GGA-PBEsol predicts that the point defect V_Bi⁰ in YCd₂BiO₆ in R3, no. 146 (40-atom cell) has a net spin magnetisation per cell of 5 μB and a maximum local spin moment of 0.548 μB.
HSE gives a slab model of the (100) surface of Pd₂Au₆Al (about 14 Å thick (on the ordered crystal's own axes), with Ag for the outermost Au) a workfunction of 4.41 eV.